First-principles data

According to HSE06, Zr3Pd4P4 (space group I-42m, #121) has a ΔE_f of -1.01 eV/atom. At the r2SCAN level, TiRhAl5 (space group P4/mmm, #123) shows a ΔE_f of -0.61 eV/atom. According to LDA, BiSb3STe5 (space group Pm, #6) (remark: doubtful: it includes the strain energy of another functional's geometry) has a ΔE_f of -0.16 eV/atom. At the vdW-DF3-opt1 level, TiTaSb (space group I4/mmm, #139) shows a ΔE_f of -0.33 eV/atom.